Simulation summary

full-Heusler InHfPd2 | GGA-PBEsol | a: 6.505 Å [experimental value: a = 6.53 Å (L2_1 Heusler, polycrystal, powder XRD)]